Calculated properties

We ran DD-RSH-CAM on a sodium substitutional on germanium (NaGe) in ordered GeSe0.75S0.25 [P-1, no. 2] (ordered alloy, host site 2i (neighbors: 1 × S, 2 × Se, ⟨d⟩ = 2.53 Å)) and found that its distance from the Na atom to its nearest neighbour, S (charge -1) is 2.79 Å and its displacement of the Na atom from the lattice site (charge -1) is 0.32 Å.